Simulation summary

When the reaction BH2OC(CH3)(CHC(CH3)(O))* → BHOC(CH3)(CHC(CH3)(O))* + H* on Ir(100) is calculated with RPBE//rev-vdW-DF2 (remark: no saddle was found on the path), the highest energy on the proposed pathway, relative to the vapour-phase reactant is -0.35 eV.
We ran optB88-vdW//rev-vdW-DF2 on the reaction BHF2* → BF2* + H* on Rh(111) (remark: the same calculation in rev-vdW-DF2 missed its lab check; no saddle, as the path falls straight to the products; a reactant or product has no intact minimum) and found that its highest energy on the proposed pathway, relative to the vapour-phase reactant is -0.14 eV.